DFT results

crystal; symmetry; system; lab value; functional; remark; E_form [eV/atom]
thortveitite-type cadmium pyroarsenate; -; -; -; MACE-MPA-0+D3(BJ) (machine-learned potential); -; -1.42
Ag3Li; I4/mmm; -; -; r2SCAN; -; -0.13
WVP2Cl2; P-6m2; -; -; rev-vdW-DF2; -; -0.10
In2MoO6; P-31m; -; -; WC; doubtful: it includes the strain energy of another functional's geometry; -1.68
C2HfW3; P63/mmc; -; -; PBE; doubtful: it includes the strain energy of another functional's geometry; 0.12
ordered CuIn0.5Ga0.5O2; P-3m1; -; -; PBEsol; -; -1.20
ordered Nb0.4Ta0.6C; C2/m; -; -; PBE; -; -0.65
LaPb2TaO6; C2/m; -; -; PBE; doubtful: it includes the strain energy of another functional's geometry; -2.28
GaAlN2; Pmn21; -; -; PBE; -; -0.93
GeHf2O8Zr; Amm2; -; -; SevenNet-l3i5 (machine-learned potential); -; -2.88
Al2LuO6Sc; P-3m1; -; -; SevenNet-l3i5 (machine-learned potential); -; -3.29
Mo3ReTe8; Pmm2; -; -; r²SCAN+rVV10; -; -0.19
ordered Sn0.125Ge0.125Si0.75; P1; ordered, space group P1, 67% unlike pairs; -; PBE; -; 0.08
ordered In0.5Ga0.5S0.5Se0.5; P3m1; -; -; PET-OMat-S (machine-learned potential); doubtful: it includes the strain energy of another functional's geometry; -0.53
NiSi4Ti3; Pm; -; -; PBE; doubtful: it includes the strain energy of another functional's geometry; -0.54
O6SnSr2Zr; C2/m; -; -; MACE-MPA-0 (machine-learned potential); -; -2.91
indium(I) bromide (InBr); Pm-3m; -; InBr (Cmcm): formation enthalpy = -41.9 kcal/mol, or -0.908 eV/atom (298 K); LDA; -; -0.78
AgCuInSn; Pm; -; -; PET-OMAD-S (machine-learned potential); -; 0.06
Cd2Pb3S3Se2; R3m; -; -; PET-OMat-S (machine-learned potential); -; -0.51
LiPbSi; P63/mmc; -; -; LAK; doubtful: it includes the strain energy of another functional's geometry; 0.33
CdZnHf4O10; Amm2; -; -; rSCAN; doubtful: it includes the strain energy of another functional's geometry; -3.26
ScInN2; P4/mmm; -; -; PBE; -; -0.73
WMoO5; C2/m; C2/m order with 86% unlike pairs; -; r2SCAN; doubtful: it includes the strain energy of another functional's geometry; -2.18
NbCu; P-6m2; -; -; BLYP; -; 0.22